Calculations on MoAl<sub>6</sub>Cd<sub>4</sub>O<sub>16</sub> (space group I-43m, no. 217) with r2SCAN yield a distance to the next valence band of 0.00 eV.

With r2SCAN, we obtain for BiEuRa<sub>2</sub>O<sub>6</sub> (space group R-3, no. 148) a sizes of spin moments (with spin-orbit coupling, Eu) of 5.88 μB.